DFT results

formula, space group, theory, remark, mixing energy relative to ScInGe2O7 and ScInSi2O7 in the C2 structure [meV per atom]
triclinic GeInO7ScSi, P1, RPBE, doubtful: it includes the strain energy of another functional's geometry, 5.766